Calculated properties

At the r²SCAN level, Ni4Rh4Pt (space group I4/mmm) shows a Bader partial charge averaged over Ni sites of 0.24 e, a Bader partial charge averaged over Rh sites of -0.10 e and a Bader partial charge averaged over Pt sites of -0.56 e.
At the r²SCAN level, CaMgSiO4 (space group Pnma) shows a Bader partial charge averaged over Ca sites of 1.61 e, a Bader partial charge averaged over Mg sites of 1.77 e, a Bader partial charge averaged over Si sites of 3.30 e and a Bader partial charge averaged over O sites of -1.67 e.